Computed values

At the rev-vdW-DF2 level, atomic Cl adsorbed on W(110), with half a layer of O in threefold hollows (2×1) (surface coverage 0.88 /nm²) shows a shortest bond from adsorbate Cl to surface W of 2.48 angstrom.